Calculated properties

[SCAN] LiAg7 in Fm-3m: volume = 17 Å³ per atom